Computed values

r²SCAN + spin-orbit coupling gives SrCuInS3 in P21/m (remark: The undoped crystal's own electrons and holes change the coefficient by 10 μV/K or more up to 10¹⁸ per cm³ at 900 K, and the second set's often at heavier doping and lower temperature too. Those values hang on the gap, and on giving electrons and holes the same relaxation time. r2SCAN usually makes a gap too narrow. HSE06 gives these bands a gap of 1.67 eV) an intrinsic Seebeck coefficient at 600 K of -425 μV/K and an intrinsic Seebeck coefficient at 900 K of -230 μV/K.
r²SCAN + spin-orbit coupling predicts that hole-type charge carriers in yttrium indium titanium sulfide (Y3In3TiS8) in R-3m (remark: The undoped crystal's own electrons and holes change the coefficient by 10 μV/K or more up to 10¹⁹ per cm³ at 300 K, up to 10¹⁹ at 600 K and up to 10²⁰ at 900 K, and the second set's often at heavier doping and lower temperature too. Those values hang on the gap, and on giving electrons and holes the same relaxation time. r2SCAN usually makes a gap too narrow. HSE06 gives these bands a gap of 0.30 eV) has a maximum PF/τ at 300 K with a Seebeck coefficient of at least 100 μV/K in magnitude of 2.2 ×10¹⁰ W/(m K² s), a maximum PF/τ at 600 K with a Seebeck coefficient of at least 100 μV/K in magnitude of 5.7 ×10¹⁰ W/(m K² s) and a maximum PF/τ at 900 K with a Seebeck coefficient of at least 100 μV/K in magnitude of 11 ×10¹⁰ W/(m K² s).
DFT-r2SCAN predicts that Cs2HfGe3O9 in P63/m has a theoretical Eg^dir (with SOC) of 4.63 eV.
r²SCAN+rVV10 gives alpha-cadmium indium selenide (T = 600 K) a cutoff frequency for 50% of the phonon heat transport of 33 cm-1 and a cutoff frequency for 90% of the phonon heat transport of 67 cm-1.
r²SCAN+rVV10 predicts that MgGaAlTe4 in I-4 (at 600 K) has a cutoff frequency for 50% of the phonon heat transport in 100 nm grains of 37 cm-1 and a cutoff frequency for 90% of the phonon heat transport in 100 nm grains of 80 cm-1.
r²SCAN + spin-orbit coupling predicts that electrons in the conduction band of scandium trifluoride in P6/mmm has a Seebeck coefficient S at T = 900 K and doping concentration 1e+18 cm⁻³ of -814 μV/K, a Seebeck coefficient S at T = 900 K and doping concentration 1e+19 cm⁻³ of -616 μV/K, a Seebeck coefficient S at T = 900 K and doping concentration 1e+20 cm⁻³ of -418 μV/K and a Seebeck coefficient S at T = 900 K and doping concentration 1e+21 cm⁻³ of -221 μV/K.
r²SCAN+U gives calcium vanadium oxide (CaV4O10) in Pmm2 a mean force-constant self-term for Ca of 118 N/m, a mean force-constant self-term for V of 595 N/m and a mean force-constant self-term for O of 253 N/m.
r²SCAN+rVV10 predicts that barium silver neptunium sulfide (Ba2Ag2NpS5) in C2/m has a r.m.s. amplitude of vibration of neptunium parallel to the a axis at 298 K of 0.086 Å, a root mean square displacement (RMSD) of Np along the crystallographic b axis at 298 K of 0.075 Å, a r.m.s. amplitude of thermal vibration of Np along the c-axis at T = 298 K of 0.089 Å, a r.m.s. amplitude of vibration of sulfur parallel to the a axis at 298 K of 0.103 Å, a root mean square displacement (RMSD) of S along the crystallographic b axis at 298 K of 0.099 Å and a r.m.s. amplitude of thermal vibration of S along the c-axis at T = 298 K of 0.107 Å.